| Formula | Symmetry | Theory | Result |
|---|---|---|---|
| Cs3Pa3US8 | R-3m | r2SCAN+rVV10 | average Cs Bader charge 0.78 e; average Pa Bader charge 2.07 e; average U Bader charge 1.89 e; average S Bader charge -1.31 e |
| Ba2CsF9Zn2 | R3m, No. 160 | r²SCAN | average Cs Bader charge 0.91 e; average Ba Bader charge 1.74 e; average Zn Bader charge 1.49 e; average F Bader charge -0.82 e |
| AgNPdSr2 | P4/mmm, No. 123 | r²SCAN | average Sr Bader charge 1.38 e; average Pd Bader charge -0.30 e; average Ag Bader charge -1.04 e; average N Bader charge -1.41 e |
| AgAuPt | C2/m, No. 12 | r²SCAN | average Pt Bader charge -0.17 e; average Ag Bader charge 0.26 e; average Au Bader charge -0.09 e |
| Al2Au4Sr3Zn2 | P-3m1, No. 164 | r²SCAN | average Sr Bader charge 1.42 e; average Au Bader charge -1.78 e; average Zn Bader charge -0.06 e; average Al Bader charge 1.49 e |
| Hf5ZrIn6 | Cmmm | r²SCAN | average Hf Bader charge 0.78 e; average Zr Bader charge 0.88 e; average In Bader charge -0.80 e |
| Ag2F6GaTl | R-3, No. 148 | r²SCAN | average Tl Bader charge 0.90 e; average Ag Bader charge 0.78 e; average Ga Bader charge 2.19 e; average F Bader charge -0.78 e |
| Rb2SnTe4Zn2 | C2/m, No. 12 | r2SCAN+rVV10 | average Rb Bader charge 0.79 e; average Zn Bader charge 0.58 e; average Sn Bader charge 0.77 e; average Te Bader charge -0.87 e |
| CIn2Sc6 | Fm-3m, No. 225 | r²SCAN | average Sc Bader charge 1.32 e; average In Bader charge -2.41 e; average C Bader charge -2.46 e |
| O6Sr3Tl2 | Pbam, No. 55 | r²SCAN | average Tl Bader charge 1.43 e; average Sr Bader charge 1.59 e; average O Bader charge -1.27 e |
| Br2I5Rb3Sn2 | I4/mmm, No. 139 | r2SCAN+rVV10 | average Rb Bader charge 0.88 e; average Sn Bader charge 1.01 e; average I Bader charge -0.64 e; average Br Bader charge -0.74 e |
| Ba2PPd5 | I4mm, No. 107 | r²SCAN | average Ba Bader charge 1.27 e; average Pd Bader charge -0.45 e; average P Bader charge -0.28 e |